Calculated properties

| crystal | symmetry | system | functional | remark | result |
|---|---|---|---|---|---|
| Pd3Sn | I4/mmm | - | HSE06 | - | density of states within about 0.2 eV of the Fermi level 0.265 states/eV per atom; mean Fermi velocity 10.43 10⁵ m/s |
| NbWMo2(010) surface | Immm | 9.0 Å thin film | r2SCAN+rVV10 | - | density of states within about 0.2 eV of the Fermi level 0.668 states/eV per atom |
| MgIn6Sn2 | P-3m1 | - | HSE06 | doubtful | density of states within about 0.2 eV of the Fermi level 0.348 states/eV per atom |
| TaPd(110) surface | P4/nmm | 4.6 Å thin film | r2SCAN+SOC | - | density of states within about 0.2 eV of the Fermi level 1.086 states/eV per atom |
| Ba4Sr3Ca2(100) surface | C2/m | 9.0 Å thin film | r2SCAN | - | density of states within about 0.2 eV of the Fermi level 2.179 states/eV per atom |
| NbMo2 | I4/mmm | (110) surface, 9.0 Å film | HSE06 | doubtful | density of states within about 0.2 eV of the Fermi level 0.639 states/eV per atom |
| TaPtSe2Te2 | Pm | sheet, 2 layers | r2SCAN+D3(BJ) | doubtful: the average over energy may be far from the value at the Fermi level itself, and can even change the other way | density of states within about 0.2 eV of the Fermi level 0.538 states/eV per atom |
| Sr2Ag2In(101) surface | P4/mbm | 9.4 Å thin film | r2SCAN | - | density of states within about 0.2 eV of the Fermi level 0.610 states/eV per atom |